Calculated properties

According to PET-OMATPES (a learned potential that was trained on r2SCAN), at its own relaxed structure and not DFT's, α-GaN has a formation energy from the elements of -0.63 eV/atom. Measurements on it find a formation enthalpy of -37.7 kcal/mol, or -0.817 eV/atom (N2 equilibrium pressure).